First-principles data

Compound; Case; Method; Remark; Quadrupole coupling C_Q of ⁷¹Ga [MHz]
amorphous InGaZnO4 of low density (4.75 g/cm³); "Ga atom (bonded to 4 O; 3.86 Å from the defect) at interstitial H (charge +1; as a hydroxyl; nearest metals In at 2.8 Å, In at 2.8 Å, Ga at 2.8 Å, In at 2.9 Å and Ga at 2.9 Å)"; HSE06 on r2SCAN geometries; "such values missed their lab check; a learned potential made the glass; the sign means little, as η is near 1"; 17.2